α-Li2O (111) deposited on monoclinic ScAl3N4 (010) [wurtzite (11-20)]; r2SCAN+rVV10; work of separation 1.26 J/m²; shortest distance across 1.80 Å; interface dipole -1.61 eV
Fm-3m Pt(100) on Pm-3m SrTiO3(100); r2SCAN+rVV10 (remark: this method failed a lab check: work of separation); work of separation 2.02 J/m²